Formula	Symmetry	Functional	Mass that the first step gives off as H2 [%]
LiBH4	Ama2	r²SCAN	10.03
α-lithium aluminum hydride	-	r²SCAN	5.31
Cs1 H4 In1	#141	r²SCAN	0.80
SrNiH6	R-3m	r²SCAN	1.32
Be1 H4 K1 Li1	#173	r²SCAN	1.71
Cs2MgH4	I4/mmm	r²SCAN	0.23
Ca1 H1 Li1	#129	r²SCAN	2.10
H6 K2 Li1 Ru1	#164	r²SCAN	1.31